Computed values

Within r²SCAN ΔSCF on r²SCAN+rVV10 geometries, a surface O atom (bonded to Si, and to Mo of the adsorbate; 0.5 Å below the adsorbate-free surface's top heavy atom) beside the adsorbed product of the step O-MoCl4* + NH3 → O-MoCl3(NH2)* + HCl (earlier: MoCl5 binds at O-H and loses Cl as HCl) on (101) surface of α-cristobalite SiO2 with a single-silanol density of 4.9 nm⁻² (at a coverage of 0.61/nm²) (remark: its lab check passed, but had no case like this; the product may have lower forms) is found to have an O 1s core-level binding energy (CLBE, from the surface's pre-adsorption vacuum level, aligned to one measured peak) of 538.35 eV, a ΔBE(O 1s) vs. the substrate peak of 0.37 eV, an initial-state contribution to the O 1s core-level shift relative to the substrate peak of 1.55 eV and a final-state contribution to the O 1s core-level shift relative to the substrate peak of -1.18 eV.
Within r²SCAN ΔSCF on r²SCAN+rVV10 geometries, an O atom (bonded to C and Si, and to Al of the surface) of intact adsorbed SiMe3(OMe) on clean α-Al2O3(0001) slab (at a coverage of 0.73/nm²) (remark: its lab check passed, but had no case like this; at best metastable, as a reacted form is lower) is found to have an O 1s core-level binding energy (CLBE, from the surface's pre-adsorption vacuum level, aligned to one measured peak) of 538.87 eV, a ΔBE(O 1s) vs. the substrate peak of 3.53 eV, an initial-state contribution to the O 1s core-level shift relative to the substrate peak of 2.92 eV and a final-state contribution to the O 1s core-level shift relative to the substrate peak of 0.61 eV.
Within PBEsol ΔSCF on r²SCAN+rVV10 geometries, a surface O atom (bonded to 2 H and Hf; donating an H bond to Cl; 0.4 Å above the adsorbate-free surface's top heavy atom) beside intact adsorbed TaCl5 on hydroxylated m-HfO2(-111) slab with 2.3 singly coordinated and 2.3 bridge-bonded OH groups per nm² of surface (at a coverage of 0.76/nm²) (remark: its lab check passed, but had no case like this; a bond of the surface opens) is found to have an O 1s core-level binding energy (CLBE, from the surface's pre-adsorption vacuum level, aligned to one measured peak) of 538.72 eV and a ΔBE(O 1s) vs. the substrate peak of 3.38 eV.
Within HSE06 ΔSCF on r²SCAN+rVV10 geometries, a surface O atom (bonded to H and Ga, and to Sn of the adsorbate; 0.8 Å below the adsorbate-free surface's top heavy atom) beside reacted Sn(NMe2)4 (turned into C8H25N4Sn (with H from the slab, on Ga and O)) on a-InGaZnO4 functionalized with OH at 6.9 groups/nm² (at a coverage of 0.86/nm²) (remark: its lab check passed, but had no case like this; one small patch, and a learned potential made the glass; the surface is metastable, as it has a lower form; other products may be lower) is found to have an O 1s core-level binding energy (CLBE, from the surface's pre-adsorption vacuum level, aligned to one measured peak) of 537.04 eV and a ΔBE(O 1s) vs. the substrate peak of 2.50 eV.
A surface O atom (bonded to 3 Mo, and to Ti of the adsorbate; 0.1 Å above the adsorbate-free surface's top heavy atom; one of 2 alike) beside intact adsorbed TiCl4 on (110) surface of molybdenum with a 2×1 superstructure of oxygen in threefold hollows at half-monolayer coverage (at a coverage of 0.89/nm²) was studied in PBEsol ΔSCF on r²SCAN+rVV10 geometries (remark: its lab check passed, but had no case like this; partly dissociated, with a bond stretched by over 18%; at best metastable, as a reacted form is lower), where its O 1s binding energy (referenced to the Fermi level, calibrated to one measured line) equals 530.90 eV.
Within r²SCAN ΔSCF on r²SCAN+rVV10 geometries, an O atom (bonded to C; one of 4 alike) of intact adsorbed Cr(CO)6 on bare Si(100), with buckled dimers (p(2×2)) (coverage 0.85 per nm²) (remark: its lab check passed, but had no case like this; less sure, as electrons probably drifted into a level that the hole pulls down) is found to have an O 1s core-level binding energy (CLBE, from the surface's pre-adsorption vacuum level, aligned to one measured peak) of 538.61 eV.
An O atom (in C2H3O2; bonded to C, and to 2 Y of the surface) of reacted acetic acid (split into C2H3O2 (on Y) and H (on O)) on bare (111) slab of bixbyite-phase Y2O3 (at a coverage of 0.52/nm²) was studied in r²SCAN ΔSCF on r²SCAN+rVV10 geometries (remark: its lab check passed, but had no case like this; other products may be lower), where its O 1s core-level binding energy (CLBE, from the surface's pre-adsorption vacuum level, aligned to one measured peak) equals 536.79 eV, its ΔBE(O 1s) vs. the substrate peak equals 2.98 eV, its initial-state contribution to the O 1s core-level shift relative to the substrate peak equals 1.76 eV and its final-state contribution to the O 1s core-level shift relative to the substrate peak equals 1.22 eV.
A surface O atom (bonded to 3 Ti, and to Hf of the adsorbate; 0.1 Å above the adsorbate-free surface's top heavy atom) beside intact adsorbed Hf(OMe)4 on TiN(111) with a mixed O/OH termination (O:OH = 2:1) filling all sites of the next N layer (at a coverage of 1.08/nm²) was studied in PBEsol ΔSCF on r²SCAN+rVV10 geometries (remark: its lab check passed, but had no case like this; an idealized termination), where its O 1s binding energy (referenced to the Fermi level, calibrated to one measured line) equals 531.03 eV.